First-principles data

PBEsol gives wurtzite AlN alloyed with Mg and Ge at 25% and 25% of the cation sites, respectively (zero stress, one Al₂₄Mg₁₂Ge₁₂N₄₈ special quasirandom structure (SQS), single-domain) (remark: not checked against measurements) a piezoelectric stress constant e33 of 1.31 C m⁻², a piezoelectric stress constant e31 of -0.55 C m⁻², a piezoelectric stress constant e15 of -0.34 C m⁻² and a substrate-clamped piezoelectric coefficient (e31,f) of -0.96 C m⁻².

B2GP-PLYP-D3(BJ)//ωB97X-D3(BJ) predicts that the gas-phase dissociation 1-C6H12 → CH2CHCH2CH2 + C2H5 (parent molecule: 1-hexene) (remark: not checked against measurements) has a bond dissociation energy (BDE) at 0 K of 3.62 eV.

PBEsol gives the band of the bend of OH bonded to three Zn (the higher in wavenumber of 2 such; 4 modes per cell) on hydroxylated WZ ZnO(10-10) (per nm²: 3.0 terminal OH, 3.0 μ-OH, 3.0 H₂O) (1.3 nm² surface cell) (remark: such values missed their lab check in r2SCAN+rVV10) an intensity-weighted average harmonic wavenumber of 1122 cm⁻¹.

ωB97X-D3(BJ) gives the gas-phase protolysis Ir(acac)(CO)2 + N2H4 → Ir(NH2NH)(CO)2 + Hacac (Hacac: acetylacetone (enol), acac: acetylacetonate) an Ir-N distance (new bond, first product) of 2.03 Å, an Ir-N Mayer BO (bond formed, product 1) of 1.27, a net atomic charge of Ir in the first product by Hirshfeld partitioning of 0.01 e, an interatomic distance R(H-O) of the newly created bond in the second product of 1.01 Å and a Mayer bond order of the new H-O bond in the second product of 0.86.

r²SCAN predicts that a Ga atom (bonded to 4 O; 3.91 Å from the defect) at interstitial H (charge +1; as a hydroxyl; nearest metals Ga at 2.4 Å, Ga at 2.5 Å, Ga at 2.6 Å, Ga at 2.7 Å and Ga at 3.2 Å) in amorphous form of Ga₂O₃ (remark: such values missed their lab check; a learned potential made the glass) has a NQCC C_Q for Ga-71 of 32.5 MHz and a ηQ of 0.17.

LAK on r2SCAN geometries predicts that an O atom (neighbours Ga at 1.90 Å (which has 4 O), In at 2.09 Å (5 O), Ga at 2.15 Å (4 O), In at 2.48 Å (6 O); 2.28 Å from the defect) at an O vacancy (charge +1; the missing O was bonded to 2 In and 2 Ga; nearest metals Ga at 1.8 Å, Ga at 1.9 Å, In at 2.6 Å, In at 2.9 Å and Ga at 3.4 Å) in amorphous In-Ga oxide (In:Ga = 2:1) (remark: a learned potential made the glass; this form is never the stable one in HSE06) has a s-channel spin population in the atom's projector augmented-wave sphere of 0.006 electrons and an on-site p spin magnetisation within the PAW radius of 0.062 electrons.

ωB97M-V//r2SCAN+rVV10 gives the reaction Cu(NMe2)* → Cu vacancy + Cu(NMe2)(g) at a top Cu atom (originally bonded to 3 I) on (110) surface of CuI (1.52 nm² supercell) (remark: not checked against measurements; includes a rearrangement of the surface; the vacancy's form may be peculiar to r2SCAN+rVV10) an E_des(etch product) of 4.07 eV.

r²SCAN predicts that an O atom (bonded to 4 Zn; 3.42 Å from the defect) at an O vacancy (charge +2; the missing O was bonded to 2 Ga and 1 Zn; nearest metals Ga at 2.1 Å, Zn at 2.2 Å, Ga at 2.6 Å, Zn at 3.0 Å and In at 3.2 Å) in amorphous form of InGaZnO₄ (remark: such values missed their lab check; a learned potential made the glass) has a ¹⁷O QCC (C_Q) of 2.33 MHz and a ηQ of 0.08.